{"compound": "Mo5WH6", "space_group": "P-62m", "method": "DFT (PBEsol)", "bulk modulus B0 [GPa]": 285}
{"compound": "TiAsH", "space_group": "F4̄3m, cubic", "method": "rVV10", "DOS within ~0.2 eV of EF [states/eV per atom]": 0.795, "⟨vF⟩ [10⁵ m/s]": 2.060}
{"compound": "ZnSe", "method": "DFT (PBEsol)", "polycrystalline transverse sound velocity [km s⁻¹]": 2.312, "θD from elastic constants [K]": 273.4, "measured": "transverse speed of sound = 2.46 km/s, Debye temperature = 273 K"}
{"compound": "C11b Zr₂Pd", "method": "DFT (PBEsol)", "electron-phonon resistivity at 300 K [μΩ-cm]": 19.8}
{"compound": "Mg₂Cd₂Se₃Te", "space_group": "Pm, monoclinic", "method": "DFT (r2SCAN)", "lowest zone-center optical phonon frequency (negative if imaginary) [cm^-1]": 31.74, "orientationally averaged electronic relative permittivity εr,∞": 5.444, "n∞ (orientational average)": 2.333}
{"compound": "Al₃NPAs", "space_group": "Imm2, orthorhombic", "method": "DFT (r2SCAN)", "longest As–X distance (X = first-shell neighbor) [angstrom]": 2.385}
{"compound": "LaCuAl₃", "space_group": "I4mm, tetragonal", "method": "DFT (r2SCAN)", "lattice parameter a [angstrom]": 4.291, "lattice constant c [angstrom]": 10.64, "D_calc [g cm⁻³]": 4.803, "average nearest-neighbour interatomic distance [angstrom]": 2.599, "shortest La–neighbor distance in the first coordination shell [angstrom]": 3.193, "longest La–X distance (X = first-shell neighbor) [angstrom]": 3.420}
{"compound": "AlB₄N₃P₂", "space_group": "R3m, rhombohedral", "system": "-2% (0001) biaxial strain", "method": "DFT (PBEsol)", "atomic volume [Å^3/atom]": 8.8}
{"compound": "GePTe₃", "space_group": "R3̄, rhombohedral", "system": "-3% (0001) biaxial strain", "method": "rVV10", "strain energy [meV/atom]": 12.01, "avg. in-plane stress (+ = tension) [GPa]": -2.086}
{"compound": "GaAl₅P₆", "space_group": "Pmm2, orthorhombic", "method": "PET-OMAD-S (machine-learned potential)", "θD from elastic constants [K]": 488.7}
{"compound": "Heusler ScCu₂In", "space_group": "Fm3̄m, cubic", "system": "+1% (001) biaxial strain", "method": "CHGNet 0.3.0 (machine-learned potential)", "strain energy [meV/atom]": 0.127, "avg. in-plane stress (+ = tension) [GPa]": 0.153}
{"compound": "Hg₂SnGeP₄", "space_group": "I4̄, tetragonal", "method": "DFT (r2SCAN)", "atomic volume [Å^3/atom]": 23.9}
{"compound": "NaCu₂", "space_group": "Fd3̄m, cubic", "method": "DFT (r2SCAN)", "electron-phonon mass enhancement parameter λ": 0.180, "average distance an electron travels between collisions at 300 K [nm]": 22.57}
{"compound": "Ta3Fe3Ni3Al2Ga", "space_group": "Imm2", "method": "DFT (PBEsol)", "DOS within ~0.4 eV of EF [states/eV per atom]": 0.769, "near-EF spin polarization [%]": -0.54, "largest local spin magnetic moment μ_spin [Bohr magnetons]": 0.896, "ΔE_mix vs. F4̄3m TaFeNiAl and F4̄3m TaFeNiGa [meV/atom]": -0.370}
{"compound": "AuAlSe₂", "space_group": "I4̄2d, tetragonal", "method": "r2SCAN+D3(BJ)-ATM", "formation energy from the elements [eV/atom]": -0.55}
{"compound": "Pb₃Ge₅", "space_group": "Amm2, orthorhombic", "method": "DFT (PBEsol)", "atomic volume [Å^3/atom]": 29.3}